Si(100)-(2×1):Br with one Br on each dimer atom, etch step (*Si)2SiBr2 → the surface without it + SiBr2(g) (SiBr2 leaving; once the site has reacted with 1 Br2), surface unit cell of 1.18 nm²
functional: HSE06-D3(BJ)//r2SCAN+rVV10
remark: r2SCAN+rVV10 missed its lab check on barriers; includes the strain of a crowded layer; one ligand starts as a bridge to another atom; other bonds change too
activation barrier: 1.12 eV
transition-state energy relative to the adsorbed products: 0.51 eV
overall activation barrier including product desorption (maximum energy increase from any state to a subsequent one): 1.16 eV